DFT results

According to DFT-r2SCAN, a (31-2) slab of intermetallic Fe3Ni8 (#12) has a work function Φ of 4.98 eV.
At the DFT-r2SCAN level, Th2Zn17-type SmFeN shows a bulk modulus B of 155 GPa.
According to DFT-r2SCAN, a (0001) slab of intermetallic FeCo3Ni3 (#160) has a surface formation energy of 2.00 J/m².
At the DFT-r2SCAN level, intermetallic HoTi2Ga4 (#139) (ISPIN = 1) shows a volume per atom of 17.4 Å³ per atom.
According to DFT-r2SCAN, the yttrium iridium germanide YIrGe2 (#71) has a density of 9.34 g/cm³, a signed distance to the hull of all other phases (positive above) of -29 meV atom⁻¹, an E_coh of 5.63 eV atom⁻¹ and a Fermi-level density of states of 0.29 per eV per atom.
At the DFT-r2SCAN level, the barium nickel hydride Ba2NiH5 (#107) shows an E_f of -0.53 eV atom⁻¹.
At the DFT-r2SCAN level, the holmium gallium silicide Ho2GaSi (#11) shows a bulk modulus B of 86 GPa.
Experimentally, BaGe2 (Pnma) has a band gap of 1.0 eV (orthorhombic). According to HSEsol, orthorhombic barium digermanide has a computed bandgap of 0.87 eV.
At the AFQMC on cohesion (with the RPA's size correction) level, K2TeS4 (#12) shows an E_coh (AFQMC) of 3.03 eV atom⁻¹ and a relative correlation contribution to the cohesive energy of 54 %.
According to DFT-r2SCAN, the iron silicide Fe13Si3 (#221) (remark: not an altermagnet) has a current spin polarization along the optimal direction of 0.00 %, a largest altermagnetic splitting between spin-up and spin-down bands of 0.00 eV and an average altermagnetic spin splitting of 0.000 eV.
According to DFT-r2SCAN, Os3Rh (P-6m2) has a net magnetic moment μ of 0.00 Bohr magnetons per atom.
According to AFQMC on cohesion (with the RPA's size correction), tripotassium arsenide (#194) has an E_coh (AFQMC) of 1.80 eV atom⁻¹ and a relative correlation contribution to the cohesive energy of 58.1 %.
At the r2SCAN+rVV10 level, Sr2TeF2 (#139) shows a density of 5.04 g/cm³, a signed distance to the hull of all other phases (positive above) of 4 meV atom⁻¹ and an E_coh of 5.01 eV atom⁻¹.
At the DFT-HSE06 level, CdS2O3·2H2O (P21/c) shows a computed Eg^dir of 4.89 eV.
According to DFT-r2SCAN, LaSbS3 (#33) has a volume per atom of 25.7 Å³ per atom.
According to DFT-r2SCAN, cubic double perovskite barium zinc tungstate has a modulus of rigidity (G) of 62 GPa and a modulus of elasticity of 163 GPa.